First-principles data

Within r2SCAN+rVV10, monoclinic Lu₂WO₆ (100) with a tetragonal Zr₃GeO₈ (101) overlayer is found to have a work of separation of 2.12 J/m², a shortest distance across of 1.89 Å and an interface dipole of 0.259 eV.
Within r2SCAN+rVV10, P63/mmc AuSn(0001) on I41/amd CaCrO4(100) (remark: this method failed a lab check: work of separation) is found to have a work of separation of 0.643 J/m².
rhombohedral CaCN₂ (11-20) with a cubic Ag₂O (110) overlayer was studied in r2SCAN+rVV10, where its work of separation equals 1.05 J/m², its shortest distance across equals 2.14 Å and its interface dipole equals 0.892 eV.
cubic Cu₃VS₄ (110) with a cubic HfRu (110) overlayer was studied in r2SCAN+rVV10 (remark: this method failed a lab check: work of separation), where its work of separation equals 2.07 J/m².
Within r2SCAN+rVV10, cubic YSb (100) with a hexagonal Pd₂Si (10-10) overlayer is found to have a work of separation of 1.77 J/m², a shortest distance across of 2.65 Å and a contact potential of 0.667 eV.
Within r2SCAN+rVV10, Os (0001) bonded to C-terminated WC (0001) is found to have a work of separation of 6.42 J/m², a work of adhesion (at most twice the metal's surface energy) of 6.42 J/m², a contact angle of 40.3 degrees and a spacing of 1.46 Å.
Within r2SCAN+rVV10, TiN (001) bonded to Ta₂O₅ (111) (remark: this method failed a lab check: a work of adhesion's change between two substrates) is found to have a work of separation of 1.34 J/m², a work of adhesion (at most twice the metal's surface energy) of 1.34 J/m² and a contact angle of 104 degrees.
Within r2SCAN+rVV10, trigonal Ba₃MgNb₂O₉ (11-20) with a cubic ZrB₁₂ (110) overlayer (remark: this method failed a lab check: work of separation) is found to have a work of separation of 2.03 J/m².
Within r2SCAN+rVV10, cubic PtIn₂ (111) with a cubic Au (111) overlayer is found to have a work of separation of 1.95 J/m², a shortest distance across of 2.61 Å and a contact potential of 0.951 eV.
Within r2SCAN+rVV10, I41/amd Sn(101) on Pm-3m TmMg(110) is found to have a work of separation of 2.12 J/m², a shortest distance across of 2.89 Å and a contact potential of 0.346 eV.
Within r2SCAN+rVV10, Fm-3m MgO(100) on Pnnm FeAs2(101) is found to have a work of separation of 0.669 J/m², a shortest distance across of 2.72 Å and an interface dipole of -1.36 eV.
Within r2SCAN+rVV10, orthorhombic Ca₂Al₂O₅ (010) with a rhombohedral Ga₇Te₁₀ (01-12) overlayer is found to have a work of separation of 0.793 J/m², a shortest distance across of 1.86 Å and an interface dipole of 0.961 eV.